First-principles data

[DFT-r2SCAN] RuB (ruthenium monoboride) (space group #109): reflectance at 450 nm = 51 %, reflectance at 550 nm = 50 %, reflectance at 633 nm = 47 %, reflectance at 650 nm = 47 %
[DFT-r2SCAN] TaCu4Au5 (space group #123): reflectance at 450 nm = 55 %, reflectance at 550 nm = 62 %, reflectance at 633 nm = 67 %, reflectance at 650 nm = 70 %
[DFT-r2SCAN] BaAu2Ga2Sn (space group #164): reflectance at 450 nm = 62 %, reflectance at 550 nm = 65 %, reflectance at 633 nm = 68 %, reflectance at 650 nm = 69 %
[DFT-r2SCAN] CoIrGe4 (space group #123): reflectance at 450 nm = 50 %, reflectance at 550 nm = 51 %, reflectance at 633 nm = 54 %, reflectance at 650 nm = 56 %